crystal & symmetry & case & method & remark & result \\
\hline
BaSrCl4 & R-3m & I substituting for Cl (10-fold site), 1 in 16 & LC-ωPBE & - & calculated maximum gap around the Fermi energy 11.06 eV; calculated energy of the lowest unoccupied state relative to the highest occupied state 11.06 eV \\
trigonal Pb$_{2}$CdI$_{6}$ & P$\bar{3}$1m, no. 162 & 2D slab, N = 2 layers & HSE06+D3 & - & E$_{vac}$ − E$_{CBM}$ 3.51 eV \\
trigonal HfTiSi & P31m, no. 157 & neutral hafnium vacancy (VHf), supercell size: 27 atoms, reference: pure elements & PBEsol & - & formation enthalpy 4.61 eV \\
BC8 Si & - & tungsten on a lattice site (WSi), on 1 of 64 sublattice sites & HSE06 & doubtful: a hybrid seldom loses a moment, so this one has probably kept a false state from its start & calculated energy of the lowest unoccupied state relative to the highest occupied state 0.167 eV; net spin magnetisation per cell 0.000 μ_B; maximum site-projected spin moment 0.818 μ_B \\
orthorhombic CuGa$_{2}$AsSe$_{2}$ & Cmc2$_{1}$, no. 36 & - & PBEsol & - & calculated smallest valence-to-conduction band gap at the same k-point 0.261 eV \\
orthorhombic TiPtSi$_{2}$ & Pmn2$_{1}$, no. 31 & - & PBEsol & - & calculated energy band gap 0.00 eV \\
monoclinic Y$_{8}$FeGa$_{2}$ & C2/m, no. 12 & (1 1 0) face, film 9.5 angstroms in thickness & HSEsol & doubtful: it includes the strain energy of another functional's geometry & E$_{surf}$ 1.13 J m-2 \\
trigonal Sc$_{5}$Sb$_{3}$S & P$\bar{3}$1m, no. 162 & phosphorus at the sulfur position (PS), on 1 of 6 sublattice sites & optB88-vdW & - & N(E) within ~0.4 eV of E$_{F}$ 0.742 states/eV per atom \\
monoclinic PdNi$_{2}$Sn$_{4}$ & C2/m, no. 12 & - & PBEsol & - & V/N 18.4 Å^3/atom \\
monoclinic Zr$_{4}$TaS$_{10}$ & C2/m, no. 12 & 2D slab, thickness 1 layer & HSE06+D3(BJ) & - & calculated energy band gap 0.00 eV \\
trigonal Sc$_{2}$Ir$_{3}$Ga & P$\bar{3}$m1, no. 164 & (10$\bar{1}$0) face, film 7.6 angstroms in thickness & HSE06 & - & calculated energy band gap 0.00 eV \\
tetragonal MgIn$_{2}$Se$_{4}$ & I$\bar{4}$2m, no. 121 & (1 0 1) face, film 20.7 angstroms in thickness & TASK & - & E$_{vac}$ − E$_{CBM}$ 4.32 eV \\
tetragonal NbW$_{3}$Rh$_{4}$Ni$_{8}$ & I4/mmm, no. 139 & - & WC & doubtful: it includes the strain energy of another functional's geometry & ΔH$_{mix}$ relative to WRhNi$_{2}$ (P4/mmm) and NbRhNi$_{2}$ (P4/mmm) 2.886 meV/atom \\
tetragonal Nb$_{2}$Fe & I4/mmm, no. 139 & neutral iron-on-niobium antisite defect (FeNb), 27-atom simulation cell & r2SCAN & - & N(E) within ~0.4 eV of E$_{F}$ 0.741 states/eV per atom; spin polarization near the Fermi level 12.47 %; net spin magnetisation per cell 11.42 μ_B; maximum site-projected spin moment 3.036 μ_B \\
SrVSi2O7 & P21/m & In substituting for V, 1 in 4 & r2SCAN & - & lattice parameter along the a axis 5.305 Å; lattice parameter b 7.060 Å; cell parameter along the c axis 7.803 Å; average distance from the dopant site to its nearest neighbor 1.955 Å; ΔV/V (per-atom volumes) 0.844 % \\
tetragonal PbO$_{2}$ & I4/m, no. 87 & (1 1 0) face, film 15.9 angstroms in thickness & HSE06 & - & E$_{vac}$ − E$_{CBM}$ 7.16 eV \\